{"compound": "Mg3Cd3S4Te2", "space_group": "Pm", "system": "neutral Va(S) defect (next to 3 Cd and 1 Mg), 24-atom cell", "method": "HISS", "computed largest gap near E_F [eV]": 1.572, "computed electronic gap between occupied and empty levels [eV]": 1.572}
{"compound": "Bi2InS4I(0 1 0) surface", "space_group": "C2/m", "system": "9.8 Å film", "method": "DFT-HSE06", "surface energy per unit area [J m⁻²]": 0.32}
{"compound": "Cs3Rb2I5", "system": "(100) film, about 8 Å thick ({211} on the underlying cubic axes), with K for the outermost Cs", "method": "DFT (LDA)", "ionization energy [eV]": 5.26}
{"compound": "HfNiGe(1 1 0) surface", "space_group": "F-43m", "system": "10.2 Å film", "method": "DFT-r2SCAN", "workfunction [eV]": 4.16}
{"compound": "Fe11Co2Pt2Ni", "space_group": "Pmm2", "system": "W(Fe) defect (site 5 of 7), 1 in 22", "method": "DFT-r2SCAN", "density of states within about 0.4 eV of the Fermi energy [states/eV per atom]": 0.637, "spin polarization around the Fermi energy [%]": -49.61, "total spin moment per cell [μ_B]": 71.28, "maximum spin magnetic moment on a single atom [μ_B]": 3.152}
{"compound": "Cr2GaC", "space_group": "R-3m", "system": "(11-20) surface, 8.5 Å film", "method": "DFT-HSE06", "density of states within about 0.2 eV of the Fermi energy [states/eV per atom]": 0.236, "spin polarization around the Fermi energy [%]": -5.76, "maximum spin magnetic moment on a single atom [μ_B]": 2.760}
{"compound": "SrMgIn3(1 0 0) surface", "space_group": "I-4m2", "system": "7.0 Å film", "method": "DFT-HSE06", "remark": "doubtful: it includes the strain energy of another functional's geometry", "surface energy per unit area [J m⁻²]": 0.76}
{"compound": "LaNiAl", "space_group": "P21/c", "system": "Zn(Al) defect, 1 in 8", "method": "DFT-HSE06", "density of states within about 0.4 eV of the Fermi energy [states/eV per atom]": 0.426}
{"compound": "Nb3W4", "space_group": "R3", "system": "neutral Va(W) defect (site 2 of 2), 35-atom cell", "method": "DFT-r2SCAN", "average outward movement of the atoms coordinating the defect site [Å]": -0.049, "maximum host-atom displacement [Å]": 0.151}
{"compound": "SrMg2Y", "space_group": "P4/mmm", "system": "neutral Y-on-Sr antisite, 32-atom cell", "method": "DFT-PBEsol", "density of states within about 0.4 eV of the Fermi energy [states/eV per atom]": 0.988}
{"compound": "K2OsBr6", "space_group": "Fm-3m", "method": "WC", "density of states within about 0.4 eV of the Fermi energy [states/eV per atom]": 0.450, "spin polarization around the Fermi energy [%]": -68.84, "maximum spin magnetic moment on a single atom [μ_B]": 1.284}
{"compound": "AuAg6In2", "space_group": "C2/m", "method": "PET-OMat-S (machine-learned potential)", "incompressibility [GPa]": 86}
{"compound": "La2Y2O", "space_group": "P4/mmm", "system": "Lu(Y) defect (14-fold site), 1 in 12", "method": "DFT-PBEsol", "lattice parameter a [Å]": 5.247, "unit cell dimension c [Å]": 4.601, "average nearest-neighbor distance at the 2-coordinate dopant site [Å]": 2.253, "volumetric strain based on volume per atom [%]": -0.324}
{"compound": "MgTaIrZn(1 1 0) surface", "space_group": "F-43m", "system": "8.9 Å film", "method": "DFT (LDA)", "workfunction [eV]": 4.58}
{"compound": "KVS2O8", "space_group": "R-3", "method": "PBEsol0", "remark": "doubtful", "computed largest gap near E_F [eV]": 3.978}
{"compound": "Ir3Rh3Al2", "space_group": "Pmmm", "method": "DFT (LDA)", "computed VBM–CBM gap [eV]": 0.00}
{"compound": "Ni3Al(0001) surface", "space_group": "P63/mmc", "system": "8.1 Å film", "method": "DFT (LDA)", "density of states within about 0.2 eV of the Fermi energy [states/eV per atom]": 1.229, "spin polarization around the Fermi energy [%]": -37.96, "maximum spin magnetic moment on a single atom [μ_B]": 0.230}
{"compound": "MgCN2", "space_group": "I-42d", "method": "HSE06+BSE", "binding energy of the first direct exciton [eV]": 1.410, "lowest dipole-allowed exciton energy [eV]": 4.478, "589 nm refractive index with excitonic contributions included": 1.776}
{"compound": "CaMg2Cu2", "space_group": "C2/m", "system": "neutral Mg(Cu) defect, 45-atom cell", "method": "DFT-r2SCAN", "average outward movement of the atoms coordinating the defect site [Å]": 0.137, "maximum host-atom displacement [Å]": 0.255}
{"compound": "Sn2Ge3", "space_group": "Cm", "method": "DFT-PBEsol", "density of states within about 0.4 eV of the Fermi energy [states/eV per atom]": 0.076}
{"compound": "Hg8STe7", "space_group": "Fmm2", "system": "neutral Hg(i) defect, 32-atom cell, from the pure elements", "method": "r²SCAN+D4", "remark": "doubtful: it includes the strain energy of another functional's geometry", "formation enthalpy [eV]": 1.25}
{"compound": "RuIr3Co", "system": "film, in (001) orientation,, about 10 Å thick (on the ordered crystal's own axes)", "method": "DFT-r2SCAN", "remark": "doubtful", "workfunction [eV]": 5.19}
{"compound": "Mg2RhSi(11-20) surface", "space_group": "P63/mmc", "system": "10.4 Å film", "method": "rev-vdW-DF2", "workfunction [eV]": 4.36}
{"compound": "Li3NbO4(1 0 0) surface", "space_group": "I4/mmm", "system": "4.1 Å film", "method": "DFT-HSE06", "mean nearest-neighbour distance [Å]": 1.953, "z_max − z_min of the slab's atomic positions [Å]": 3.013, "shortest interatomic distance [Å]": 1.864}